Y2ScAu [Imm2] was studied in HSE06 (remark: doubtful: it includes the strain energy of another functional's geometry), where its formation energy per atom equals -0.45 eV per atom.

Rb5TlCl2Br4 [Cm] was studied in r2SCAN+SOC (remark: doubtful: it includes the strain energy of another functional's geometry), where its formation energy per atom equals -1.94 eV per atom.

Fr3K2AgSb2 [R-3m] was studied in PBEsol, where its formation energy per atom equals -0.36 eV per atom.

Zr6Ru2PtSi6 [Immm] was studied in PET-OMAD-S (machine-learned potential), where its formation energy per atom equals -1.01 eV per atom.